Calculated properties

With r²SCAN+rVV10, we obtain for the (001) LaMnSi₂ surface (space group Cmcm) (4.0 Å film) a work function of 3.46 eV.